F-terminated Si(100)-(2×1), one F per dimer atom, etch step (*Ge)2SiF2 + F(g) → (*Ge)SiF3 + *Ge• (F• breaking the Si-Ge back bond, from the Si side; once the site has reacted with 1 F2; Ge in place of two of the site's Si neighbours), cell area 1.18 nm² / r2SCAN+rVV10 (remark: this method missed its lab check on barriers; no saddle was found; semilocal DFT tends to lower or remove radicals' barriers; the path was followed in a higher electronic state) / activation energy from the initial state: 0.00 eV
low-cristobalite SiO2(101) with 4.9 single silanol groups per square nanometre, reaction O-SiH3* + H2O2 → O-SiH2(OOH)* + H2 (co-reactant's ligand exchange; following O-H* + SiH3(NiPr2) → O-SiH3* + HNiPr2; the grafted Si is bonded to one O of the surface), surface supercell of 1.63 nm² / r2SCAN+rVV10 (remark: this method missed its lab check on barriers; a lower path may exist) / Ea (relative to the adsorbed state): 1.20 eV / apparent barrier referenced to separated reactants: 0.47 eV / reverse activation energy from the adsorbed products: 1.62 eV